DFT results

MACE-MPA-0 (machine-learned potential) predicts that Hf3TiMo4N4 (I4mm) has a bulk modulus of 271 GPa.
MACE-MPA-0 (machine-learned potential) predicts that Li_i⁰ in In2Ga3As4Sb (I-4m2) (30-atom host supercell, chemical potentials taken from the elemental phases) has a formation energy of -0.22 eV.
HSE06 predicts that MgCd2Zn3O6 (Pm) has a calculated widest gap near the Fermi level of 1.840 eV and a calculated gap between filled and empty levels of 1.840 eV.
r²SCAN gives Ru_Zn in chalcopyrite ZnGeP2 (substituted fraction x = 1/8) a substitution energy of 1.26 eV.
HSE06 gives Al3PAsSb (C2221) a calculated band gap of 1.84 eV.
HSE06 gives Sb_Ge in ScZnGe (P63/mmc) (substituted fraction x = 1/12) a density of states within about 0.4 eV of the Fermi level of 0.197 states/eV per atom.
revM06 gives BeCd3Te4 (P-43m) a calculated widest gap near the Fermi level of 3.501 eV and a calculated gap between filled and empty levels of 3.501 eV.
r2SCAN+SOC predicts that Lu substituting for Ba in BaLaSi2 (P21/m) (1 in 8) has a density of states within about 0.4 eV of the Fermi level of 0.646 states/eV per atom.